Simulation summary

detailed balance with unit sticking on r2SCAN+rVV10//rev-vdW-DF2 run on SiH3CH2CHCH2 adsorbed on CoSi2(110) exposing both Co and Si atoms (remark: the same calculation in rev-vdW-DF2 missed its lab check on binding energies) finished: log10 k_des(200 °C) in s⁻¹ = 2.5, log10 k_des(300 °C) in s⁻¹ = 5.2, log10 k_des(400 °C) in s⁻¹ = 7.1
HSE06 run on GaP, germanium-for-phosphorus substitution, charge 0, spin 1/2, about C1 symmetry, nucleus: Ga with 3 P at 2.36 to 2.37 Å and 1 Ge at 2.38 Å, 2.38 Å from the atom with the most spin (remark: sensitive to the k-mesh; the isotropic part lacks core polarization) finished: principal value of A(⁶⁹Ga) closest to zero = -48.4 MHz, middle principal value of A(⁶⁹Ga) by magnitude = -48.6 MHz, gallium-69 hyperfine parameter along the principal axis of strongest coupling = -50.6 MHz
rev-vdW-DF2 on r2SCAN+rVV10 geometries run on InGaZnO4 (amorphous), reaction Ga-O + NH3 → Ga-NH2 + H-O of one molecule with one Ga-O bond, single typical site, bond length 1.84 Å, target Ga coordination: 4 O, leaving O coordination: 2 Ga and 1 Zn, angles to the bond at O: 118°, 122° (remark: barely checked against measurements; a learned potential made the glass; other bonds change too; probably about 0.2 eV too low, to judge by coupled cluster on molecules; the search is unsure in glasses with a metal; the attacked bond doesn't fully break) finished: saddle-point energy (isolated molecule + pristine glass taken as zero) = 2.28 eV
PBEsol run on bare (111)-oriented Rh, band of the Co-C stretch of C bonded to Co, O and three Rh (mixed with the skeletal bend at Rh bonded to C, O and 9 Rh; the lower in wavenumber of 2 such; one mode per cell) at the reacting site after the step CoCp(CO)2 → Co(C5H5)(CO)* + CO*, lateral cell size 1.0 nm² (remark: such values missed their lab check in r2SCAN+rVV10; the product may have lower forms) finished: harmonic normal-mode frequency = 464 cm⁻¹
r2SCAN+rVV10 run on MFM capacitor at 0 V (ferroelectric: Pca21 Hf0.5Zr0.5O2 (001), both electrodes: Si-terminated CoSi2 (001)), 8 cation planes thick, ordered alloy, fluorite-type CoSi2 strained to fit the film, abrupt single-domain model, polarization counted from cubic fluorite, with 1/2 N added for each outermost cation at its top interface, polarized away from the top interface (remark: not checked against measurements; the electrode is strained by up to 5.1%; includes any change in the interface's reconstruction) finished: formation energy with respect to the stoichiometric interface and N2 at 0 K, without corrections = -1.80 eV per N added
PBE0-D3(BJ)/SMD//B3LYP-D4 run on Ga–O bond scission in Ga(OH)2(H2O)–OIn(OH)2(H2O) (cluster model of In-, Ga-, Zn- or Sn-based oxides like IGZO or ITO) by H3PO4 in water, with 3 extra explicit water molecules and 1 M etchant, route where the new group first attaches to the metal (remark: this method missed its lab check; includes the metal's uptake of water; the metal may hold too few waters; forms with a further bridge, which can be much lower, were left out) finished: Gibbs free energy of the reactant complex relative to the separated reactants at 25 °C = -77.6 kJ mol⁻¹, first transition-state free energy with respect to infinitely separated reactants (gallium–oxygen bond formation and hydrogen transfer, 25 °C) = -60.7 kJ mol⁻¹, Gibbs free energy of TS2 (Ga–O bond cleavage) relative to the separated reactants at 25 °C = -40.8 kJ mol⁻¹
r²SCAN run on Sn atom dissolved interstitially in amorphous SiOCN with 11% H content, q = +1, average of the lowest-energy sites of the cells (remark: the glass is a bond-switching model) finished: Sn Bader charge = 0.91 e, net spin magnetization = 1 Bohr magnetons
HSE06 on r2SCAN geometries run on Se-substituted AlAs (F-43m, 3.12% Se occupancy on the As site, 6.8×10²⁰ cm⁻³), neutral dopants arranged periodically, fixed undoped r2SCAN cell, without spin-orbit interaction (remark: not checked against measurements) finished: rigid-band EF − E_CBM of the pure host at equal electron concentration = 0.337 eV, rigid-band DOS at EF of the host at the same n-type carrier concentration = 3.5e+21 per eV per cm³